DFT results

Crystal	Space group	Theory	Remark	Structural energy difference relative to the I-43d form [meV atom⁻¹]
Hf<sub>3</sub>N<sub>4</sub>	R-3m	AM05	doubtful: it includes the strain energy of another functional's geometry	47.13